MACE-MPA-0 (machine-learned potential) gives ordered Si0.25Ge0.75 [P-6m2] (-1% uniaxial strain parallel to [1-100]) (remark: without LO-TO splitting) a highest-frequency Γ mode without LO–TO splitting of 394 1/cm.